Computed values

With PBEsol, we obtain for an interstitial magnesium atom (Mgᵢ) in C (Fd-3m) (charge-neutral) (remark: from a small supercell, whose images affect the defect strongly) a distance from Mg to C (the 4th to 5th nearest C) of 1.82 Å, a stretching force constant between Mg and C (the 4th to 5th nearest C) of 21.6 eV/Å², a distance from Mg to C (the 6th to 7th nearest C) of 1.91 Å, a stretching force constant between Mg and C (the 6th to 7th nearest C) of 15.0 eV/Å², a distance from Mg to C (the 8th to 9th nearest C) of 1.95 Å and a stretching force constant between Mg and C (the 8th to 9th nearest C) of 12.7 eV/Å².